Calculated properties

Crystal & Symmetry & Case & Method & Remark & Result \\
\hline
monoclinic hafnium oxide & No. 14 & complex of a F dopant on an O site and a Nb dopant on a Hf site (FO–NbHf), charge 0, spin 1, on the O site with 3 Hf at a mean 2.08 Å, about C1 symmetry, nucleus: O with 3 Hf at 2.12 to 2.24 Å and 1 Nb at 2.21 Å, 2.21 Å from the atom with the most spin & r2SCAN on HSE06 geometries & in a test radical the isotropic part was over 25% off the all-electron value & isotropic ¹⁷O hyperfine coupling a -2.56 MHz; axial ¹⁷O hyperfine coupling b (A∥ = a + 2b) -2.29 MHz \\
alpha-alumina & No. 167 & complex of a C dopant on an Al site and a Mg dopant on an Al site (CAl–MgAl), charge -1, spin 1/2, about C1 symmetry, nucleus: O with 1 C at 1.40 Å and 3 Al at 1.93 to 2.23 Å, 1.4 Å from the atom with the most spin & DD-PBE0 on HSE06 geometries & - & isotropic ¹⁷O hyperfine coupling a -36.5 MHz; axial ¹⁷O hyperfine coupling b (A∥ = a + 2b) -12.2 MHz; quadrupole coupling eQVzz/h of ¹⁷O -9.51 MHz; net spin on the atom (in its Voronoi cell) 0.060 electrons \\
monoclinic ZrO2 & P21/c & Au on Zr's site, charge -2, spin 1/2, about C1 symmetry, nucleus: O with 2 Zr at 1.98 to 2.12 Å and 1 Au at 2.06 Å, 2.06 Å from the atom with the most spin & HSE06 & - & isotropic ¹⁷O hyperfine coupling a -60.4 MHz; axial ¹⁷O hyperfine coupling b (A∥ = a + 2b) -14.6 MHz; quadrupole coupling eQVzz/h of ¹⁷O -4.10 MHz; field-gradient asymmetry η 0.29; net spin on the atom (in its Voronoi cell) 0.090 electrons; net s spin on the atom (in its PAW sphere) 0.007 electrons \\